Formula  Symmetry  Theory  Energy above hull [meV/atom]  Cohesive energy [eV/atom]  Density [g/cm³]
monoclinic C₄H₁₄Cl₂N₂OV  #15  r²SCAN+rVV10  117  4.01  1.63